Calculated properties

rhombohedral VI3 / RPBE//rev-vdW-DF2 (remark: not checked against measurements; open d shells are described poorly without a U) / harmonic formation enthalpy at 298 K relative to solid V and gaseous I2 at 1 bar: -0.483 eV per atom